First-principles data

compound	symmetry	case	theory	remark	surface energy [J/m2]	expt.
EuLi$_{2}$GeS$_{4}$(100) surface	#121	6.5 Å film	DFT (r2SCAN)	-	0.47	-
Heusler TiCo2Sn	Fm-3m	(110) surface, 6.4 Å film	DFT (LDA)	doubtful: it includes the strain energy of another functional's geometry	2.04	-
calcium metagermanate(001) surface	#15	8.0 Å film	DFT (LDA)	doubtful: it includes the strain energy of another functional's geometry	1.17	-
wurtsalt ZrZnN$_{2}$(11$\bar{2}$0) surface	-	9.8 Å film	r2SCAN+rVV10	-	1.82	-
VTi$_{3}$C$_{2}$N$_{2}$(010) surface	#12	6.0 Å film	r2SCAN+D3(BJ)	-	3.54	-
Cu$_{2}$Pt(001) surface	#141	22.3 Å film	optB88-vdW	doubtful: it includes the strain energy of another functional's geometry	1.99	-
NiSbAs(010) surface	#31	9.8 Å film	hybrid DFT (HSE06)	doubtful: it includes the strain energy of another functional's geometry	1.04	-
Co$_{5}$Fe(10$\bar{1}$0) surface	#189	14.8 Å film	EAM (force field)	-	2.21	-
BaBiS2F	P4/nmm	(100) surface, 4.2 Å film	r2SCAN+SOC	-	0.30	-
aluminum(III) oxide(010) surface	#14	18.0 Å film	rigid-ion Morse (force field)	-	1.99	Al2O3 (phase not stated): mean surface energy = 0.9 J/m²
CuRh$_{4}$Sc$_{3}$(10$\bar{1}$0) surface	#166	3.8 Å film	PET-OMat-S (machine-learned potential)	-	1.72	-
Ga$_{4}$BP$_{5}$(11$\bar{2}$0) surface	#160	3.7 Å film	DFT (r2SCAN)	-	0.57	-